formula & space group & system & method & remark & energy relative to the Imm2 ordering [meV per atom] \\
\hline
MgZn2S3 & Cm & Cm order & DFT-PBEsol & doubtful: it includes the strain energy of another functional's geometry & 4.357 \\